Calculated properties

orthorhombic intermetallic Sc2TiNi3 [Immm, no. 71] | r²SCAN | density of states at the Fermi energy 0.54 per eV per atom
orthorhombic Ba2CaAlSi2 (barium calcium aluminum silicide) [Ibam, no. 72] | r²SCAN | density of states at the Fermi energy 0.47 per eV per atom
tetragonal CaPd4SnP2 (calcium palladium tin phosphide) [P4/mmm, no. 123] | r²SCAN | density of states at the Fermi energy 0.38 per eV per atom
rhombohedral intermetallic Hf3Pd2Zn7 [R-3m, no. 166] | r²SCAN | density of states at the Fermi energy 0.53 per eV per atom
hexagonal ZnIn6Sb2 (zinc indium antimonide) [P-62m, no. 189] | r2SCAN+rVV10 | density of states at the Fermi energy 0.47 per eV per atom
rhombohedral Cr2P3O12 [R-3c, no. 167] | r2SCAN+U | density of states at the Fermi energy 0.34 per eV per atom
SrRuOsP2 [I-4m2] | r²SCAN | density of states at the Fermi energy 0.33 per eV per atom
tetragonal intermetallic Ag4Au4Al [I4/mmm, no. 139] | r²SCAN | density of states at the Fermi energy 0.27 per eV per atom